DFT results

Task: estimate the r2SCAN result for TaNbGaC in P-6m2.
Answer: volume 14.3 Å³ per atom

Q: What does r2SCAN give for Y2Pt9Ga in P4/mmm?
A: The volume is 16.4 Å³ per atom.